Calculated properties

* V2PtC in R3m: MS2 near-Fermi-level density of states (DOS, window half-width ≈ 0.2 eV) 0.702 states/eV per atom, average electron speed at the Fermi level 2.996 10⁵ m/s
* Li2MoBr6 in R-3: PBEsol+SOC near-Fermi-level density of states (DOS, window half-width ≈ 0.2 eV) 0.566 states/eV per atom, maximum atom-resolved spin moment 1.696 μ_B, largest single-atom μ_orb (magnitude) 0.140 μ_B
* MgZr4Cu in P4/mmm: r²SCAN+SOC near-Fermi-level density of states (DOS, window half-width ≈ 0.2 eV) 0.718 states/eV per atom
* Mo2WB6 in R-3m: rSCAN near-Fermi-level density of states (DOS, window half-width ≈ 0.2 eV) 0.338 states/eV per atom